Within DFT (PBEsol), the band of the rock of CH3 bonded to Si (mixed with the antisymmetric Si-C stretch of CH3 bonded to Si; the 2nd highest in wavenumber of 3 such; 2 modes per cell) at the reacting site before the step O-SiMe3* + InMe3 → O-InMe2* + SiMe4 (earlier: SiMe3(NMe2) binds at O-H and loses NMe2 as HNMe2) on α-cristobalite SiO2(101) with 4.9 single silanols per nm² (1.6 nm² cell) (remark: not checked against measurements) is found to have an absolute IR intensity A per cell (E-field perpendicular to the surface) of 0.0 km/mol.